DFT results

When BaSe$_2$S in No. 113 is calculated with r2SCAN+rVV10, the single-axis rms displacement u$_{rms}$ (Ba, 0 K) is 0.043 Å, the single-axis rms displacement u$_{rms}$ (Se, 0 K) is 0.047 Å and the single-axis rms displacement u$_{rms}$ (S, 0 K) is 0.058 Å. When wurtz-stannite Ag$_2$CdGeS$_4$ is calculated with r²SCAN, the maximum phonon frequency is 403 cm⁻¹, the highest Γ-point LO phonon wavenumber is 402 cm⁻¹, the mean vibrational frequency is 180 cm⁻¹, the Debye temperature θ$_D$ from the average phonon frequency is 346 K, the largest phonon band gap is 69 cm⁻¹ and the vibrational zero-point energy is 33.5 meV atom⁻¹. When holes in Zn2Al2S5 in P21 is calculated with HSE06+SOC, the thermopower at 900 K for a doping level of 1e+18 cm⁻³ is 756 μV K⁻¹, the thermopower at 900 K for a doping level of 1e+19 cm⁻³ is 558 μV K⁻¹, the thermopower at 900 K for a doping level of 1e+20 cm⁻³ is 362 μV K⁻¹ and the thermopower at 900 K for a doping level of 1e+21 cm⁻³ is 178 μV K⁻¹. When hole transport in pyrochlore Lu$_2$Ti$_2$O$_7$ is calculated with r2SCAN+SOC, the thermopower at 300 K for a doping level of 1e+18 cm⁻³ is 697 μV K⁻¹, the thermopower at 300 K for a doping level of 1e+19 cm⁻³ is 499 μV K⁻¹, the thermopower at 300 K for a doping level of 1e+20 cm⁻³ is 304 μV K⁻¹ and the thermopower at 300 K for a doping level of 1e+21 cm⁻³ is 128 μV K⁻¹. We ran r2SCAN+rVV10 on In4As3P in Pmm2 and found that its relative change in cell parameter a (%) for a relative volume change of 1% is 0.34, its percent change in lattice parameter b per 1% change in volume is 0.34 and its Δc/c (%) per 1% ΔV/V is 0.32. When hole transport in PbSe in No. 63 is calculated with r2SCAN+SOC (remark: The undoped crystal's own electrons and holes change the coefficient by 10 μV/K or more up to 10¹⁹ per cm³ at 900 K, and the second set's often at heavier doping and lower temperature too. Those values hang on the gap, and on giving electrons and holes the same relaxation time. r2SCAN usually makes a gap too narrow. HSE06 gives these bands a gap of 0.88 eV), the thermopower at 900 K for a doping level of 1e+18 cm⁻³ is 192 μV K⁻¹, the thermopower at 900 K for a doping level of 1e+19 cm⁻³ is 443 μV K⁻¹, the thermopower at 900 K for a doping level of 1e+20 cm⁻³ is 275 μV K⁻¹ and the thermopower at 900 K for a doping level of 1e+21 cm⁻³ is 129 μV K⁻¹. When PrBi$_2$O$_4$Br in No. 123 (at a temperature of 600 K) is calculated with r²SCAN, the heat-carrier mean free path (median) is 14 nm, the median v$_g$ (heat carriers) is 2.1 km s⁻¹ and the median phonon lifetime (heat-carrying modes) is 6.6 ps. We ran r²SCAN on TiW$_3$ in No. 225 and found that its single-axis rms displacement u$_{rms}$ (Ti, 0 K) is 0.038 Å and its single-axis rms displacement u$_{rms}$ (W, 0 K) is 0.026 Å.